Calculated properties

Within DFT-PBE, a LiSrSbS3(001) slab (space group P21/c) (12.1 Å thick layer) is found to have a mean nearest-neighbour (NN) spacing of 2.535 Å, a film thickness t from the outermost nuclear positions of 10.13 Å and a shortest interatomic distance of 2.392 Å.
A (110) thin film of MnRh (roughly 8 Å in thickness, outermost Mn sites occupied by Fe) was studied in DFT-PBEsol, where its mean nearest-neighbour (NN) spacing equals 2.532 Å, its out-of-plane distance between the outermost atoms equals 6.360 Å and its distance from a substituted site to the nearest host atom in the film equals 2.587 Å.
a Ga5P3As2(11-20) slab (space group R3m) (5.9 Å thick layer) was studied in DFT-PBEsol, where its mean nearest-neighbour (NN) spacing equals 2.368 Å, its film thickness t from the outermost nuclear positions equals 4.533 Å and its shortest interatomic distance equals 2.319 Å.
Within DFT-PBEsol, a TiPdSi2(010) slab (space group Pmc21) (9.5 Å thick layer) is found to have a mean nearest-neighbour (NN) spacing of 2.415 Å, a film thickness t from the outermost nuclear positions of 8.812 Å and a shortest interatomic distance of 2.346 Å.
Within PBE+D3(BJ), a freestanding sheet of HfZrS4 (space group P2/m) (2 layers thick) is found to have a mean nearest-neighbour (NN) spacing of 2.545 Å, an out-of-plane distance between the outermost atoms of 8.688 Å and an average spacing between neighboring layers of 5.768 Å.
Within DFT-PBE, the (10-10) surface of InAl2 (space group P-3m1) (15.9 Å film) is found to have a mean nearest-neighbour (NN) spacing of 2.860 Å, a film thickness t from the outermost nuclear positions of 14.59 Å and a shortest interatomic distance of 2.763 Å.
a FeCoNi(010) slab (space group Imm2) (7.0 Å thick layer) was studied in DFT (LDA), where its mean nearest-neighbour (NN) spacing equals 2.394 Å, its film thickness t from the outermost nuclear positions equals 5.163 Å and its shortest interatomic distance equals 2.384 Å.
Within DFT-PBEsol, an InScO3(001) slab (space group C2/m) (19.7 Å thick layer) is found to have a mean nearest-neighbour (NN) spacing of 2.069 Å, a film thickness t from the outermost nuclear positions of 17.52 Å and a shortest interatomic distance of 1.982 Å.
a Cd2As3I(001) slab (space group C2/c) (11.7 Å thick layer) was studied in DFT-PBEsol, where its mean nearest-neighbour (NN) spacing equals 2.602 Å, its film thickness t from the outermost nuclear positions equals 10.89 Å and its shortest interatomic distance equals 2.397 Å.
Within DFT-PBEsol, a LiMgAs(100) slab (space group P4/nmm) (5.9 Å thick layer) is found to have a mean nearest-neighbour (NN) spacing of 2.535 Å, a film thickness t from the outermost nuclear positions of 4.749 Å and a shortest interatomic distance of 2.459 Å.
an In5N2P3(100) slab (space group Imm2) (7.8 Å thick layer) was studied in DFT-PBEsol, where its mean nearest-neighbour (NN) spacing equals 2.275 Å, its film thickness t from the outermost nuclear positions equals 6.871 Å and its shortest interatomic distance equals 2.079 Å.
The (100) surface of Co2NiSi6 (space group I4/mmm) (7.5 Å film) was studied in DFT-PBEsol, where its mean nearest-neighbour (NN) spacing equals 2.292 Å, its film thickness t from the outermost nuclear positions equals 5.943 Å and its shortest interatomic distance equals 2.246 Å.
Within PBE+D3(BJ), a freestanding sheet of TaSe2 (space group P63/mmc) (2 layers thick) is found to have a mean nearest-neighbour (NN) spacing of 2.597 Å, an out-of-plane distance between the outermost atoms of 9.732 Å and an average spacing between neighboring layers of 6.362 Å.
The (110) surface of Ni3Sn4 (space group C2/m) (3.9 Å film) was studied in DFT-PBE, where its mean nearest-neighbour (NN) spacing equals 2.540 Å, its film thickness t from the outermost nuclear positions equals 2.765 Å and its shortest interatomic distance equals 2.473 Å.
The (010) surface of ZnTiO3 (space group Pna21) (5.1 Å film) was studied in DFT-PBE, where its mean nearest-neighbour (NN) spacing equals 1.860 Å, its film thickness t from the outermost nuclear positions equals 4.168 Å and its shortest interatomic distance equals 1.753 Å.
A (110) thin film of CoCuAl2 (roughly 10 Å in thickness, outermost Al sites occupied by In) was studied in DFT-PBEsol, where its mean nearest-neighbour (NN) spacing equals 2.452 Å, its out-of-plane distance between the outermost atoms equals 9.110 Å and its distance from a substituted site to the nearest host atom in the film equals 2.559 Å.